Simulation summary

amorphous In-Ga-Zn oxide (In:Ga:Zn = 2:2:1), O atom (bonded to 3 Ga; 3.17 Å from the defect) at interstitial H (charge +1; as a hydroxyl; nearest metals Ga at 2.3 Å, Ga at 2.5 Å, Ga at 2.5 Å, In at 2.6 Å and Zn at 3.0 Å) by LAK on r²SCAN geometries (remark: such values missed their lab check; a learned potential made the glass) → C_Q (e²qQ/h) of ¹⁷O -2.68 MHz
the aqueous reaction H2O + Sc(OH)2(OScF2(H2O))(H2O) → ScF2(OH)(H2O) + Sc(OH)3(H2O), undissociated molecules at 1 mol/L in pure water, no explicit solvent by DLPNO-CCSD(T)/CBS//B3LYP-D4 plus ωB97M-V/SMD solvation (remark: checked against only a few measurements) → ΔG of reaction (25 °C) 36.7 kJ mol⁻¹
amorphous Ga2O3, O atom (bonded to 3 Ga; 2.86 Å from the defect) at interstitial H (charge -1; as H on metal; nearest metals Ga at 1.5 Å, Ga at 2.9 Å, Ga at 2.9 Å, Ga at 3.0 Å and Ga at 3.0 Å) by DFT-r2SCAN (remark: such values missed their lab check; a learned potential made the glass; usually not the lowest form at this charge; includes a lasting rearrangement of the glass) → C_Q (e²qQ/h) of ¹⁷O 3.75 MHz, η (EFG) 0.55
NiCp2 adsorbed on α-cristobalite SiO2(101) with 4.9 single silanols per nm², coverage 0.61 per nm², intact by RPBE-D3//r²SCAN+rVV10 (remark: the same calculation in r2SCAN+rVV10 missed its lab check) → adsorption energy E_ads (negative = exothermic) -0.56 eV
monoclinic HfO2 (P21/c), interstitial B, charge +2, spin 1/2, about C1 symmetry, nucleus: O with 1 B at 1.44 Å and 3 Hf at 2.15 to 2.26 Å, 1.44 Å from the atom with the most spin by r²SCAN on HSE06 geometries (remark: this charge is never the stable one; in a test radical the isotropic part was over 25% off the all-electron value) → isotropic ¹⁷O hyperfine constant A_iso -39.6 MHz, electron–nuclear dipolar coupling constant T for ¹⁷O (A∥ = A_iso + 2T) -10.9 MHz
gas-phase dissociative ionization e⁻ + Se(tBu)Cl → Se(tBu) + Cl⁺ + 2 e⁻ by r²SCAN-D4//ωB97X-D3(BJ) (remark: not checked against measurements) → minimum energy thermochemically required for the reaction at 0 K 15.80 eV
InCl₃ adsorbed on the hydroxylated bixbyite In₂O₃ (111) surface (3.4 bridging OH nm⁻²), coverage 0.56 per nm², intact by r²SCAN+rVV10 → surface distortion energy 0.91 eV, adsorbate preparation energy 1.21 eV, interaction energy between the distorted adsorbate and distorted surface -4.95 eV, E_ads,nl (nonlocal dispersion part of the adsorption energy) -0.49 eV, change in zero-point energy upon adsorption 0.03 eV, maximum harmonic frequency of the adsorbate 329 cm⁻¹
adsorbate-free Ru(0001), surface Ru atom (bonded to 9 Ru, and to 2 C of the adsorbate; 0.1 Å above the adsorbate-free surface's top heavy atom; one of 2 alike) beside intact adsorbed C2H2, coverage 0.99 per nm² by r²SCAN+rVV10 → d_min(Ru–Ru) 2.60 Å, maximum Ru–Ru bond length 2.86 Å, shortest Ru–C bond length to the adsorbate 2.14 Å, distance from Ru to its farthest bonded C neighbour in the adsorbate 2.18 Å